Calculated properties

Formula	Symmetry	Case	Method	Remark	Result
As4Te3Se3	Cm	(100) surface	HSE06, as a correction to r²SCAN+rVV10	from the mean of two unlike faces	ionization energy (HSE06) 4.88 eV; EA (HSE06) 4.31 eV
orthorhombic CaTiO3	-	-	a calculation of effective masses (r²SCAN on HSE06's structure, without spin-orbit coupling)	-	average effective mass of holes 3.37 m_0; lowest hole effective mass in any crystal direction 2.81 m_0; hole effective mass in the heaviest direction 3.87 m_0; DOS effective mass m_d* for holes 8.94 m_0; energy separation between the highest and second-highest valence bands at the VBM k-point 0.07 eV; minimum energy spacing between the highest and second-highest valence bands near the band edge 0.00 eV
Ti2CN	R-3m	(10-14) surface, sites: 1	RPA, on RPBE's structures	-	adsorption energy ΔE_ads of H at the random-phase approximation (RPA) level 0.20 eV
K9 O30 Ta10	P-1	-	r2SCAN meta-GGA	-	largest atom-resolved magnetic moment 0.03 μ_B; volume magnetization μ_0M 0.02 T; absolute DOS spin polarization at E_F 43 %
Ag2 Hg1 Sn1 Te4	I-42m	-	HSE06 hybrid DFT	-	calculated VBM–CBM gap 0.29 eV
NpPd8	I4/mmm	(301) surface	r2SCAN meta-GGA	on (301), next to Pd	E_a(H2S* dissociation, r2SCAN) 0.13 eV; r2SCAN dissociative adsorption energy of H2S (adjacent fragments) -1.54 eV
Cr1 S3 V1	P2_1/m	-	r2SCAN meta-GGA	-	G-modulus 46 GPa; Young's modulus 113 GPa
Cu7 Si1	Fm-3m	-	r2SCAN meta-GGA	-	mean E_vac for a set of vacancies 0.75 eV